Calculated properties

Au4SnSb (No. 123) | PET-OMat-S (machine-learned potential) | formation energy 0.0 eV/atom